Computed values

Co3PdNi3 in I4mm, (100)-oriented surface, 5.0 Å slab by PBEsol -> theoretical VBM–CBM gap 0.00 eV
Y5CS5 in C2/m, (100)-oriented surface, 5.7 Å slab by HSE12 -> theoretical VBM–CBM gap 0.00 eV
Ba4PtAg2 in C2/m, (110)-oriented surface, 13.5 Å slab by HSE06 -> theoretical VBM–CBM gap 0.00 eV
KRhSe2 in P-3m1, (10-10)-oriented surface, 16.5 Å slab by GW (G0W0 from PBEsol) -> theoretical VBM–CBM gap 1.17 eV